Calculated properties

At the r2SCAN meta-GGA level, MnCo4Ir2B5 (P-3m1) shows a calculated E_gap of 0.00 eV.

At the r2SCAN meta-GGA level, NbMoMnB2 (P4/mbm) shows a rigidity modulus of 179 GPa and an E-modulus of 433 GPa.

At the r2SCAN meta-GGA level, MnRu4 (R-3m) shows an E_f of -0.03 eV/atom.

At the r2SCAN meta-GGA level, Zn2MoO5 (Ama2) shows an E_f of -1.79 eV/atom.

At the r2SCAN meta-GGA level, BeInBS4 (I-4) shows a total magnetic moment per atom of 0.00 Bohr magnetons per atom.

According to r2SCAN+U, MnFeRuO6 (P312) has a largest local moment of 3.97 μ_B, a J_s of 0.13 T and a magnetic energy difference ΔE = E_other − E_FM (lowest-energy other order) of -137 meV per magnetic atom.

At the r2SCAN+rVV10 level, GeSi2Te5 (P2_1/c) shows a volume of 33.1 Å³/atom.

According to r2SCAN meta-GGA, Sr2Al2O5 (C2/c) has a volume of 13.6 Å³/atom.

According to r2SCAN+rVV10, SnMo3SiN5 (P-1) has a volume of 13.0 Å³/atom.

According to r2SCAN meta-GGA, Ba2Ge (P-62m) has a total magnetic moment per atom of 0.00 Bohr magnetons per atom.

According to r2SCAN+rVV10, In2GeSe (I-42d) has a volume of 29.2 Å³/atom.

At the r2SCAN meta-GGA level, Mn4GaAlC2 (P-6m2) shows a largest local moment of 2.40 μ_B, a J_s of 0.00 T, an absolute DOS spin polarization at E_F of 0.00 % and a magnetic energy difference ΔE = E_other − E_FM (lowest-energy other order) of -26 meV per magnetic atom.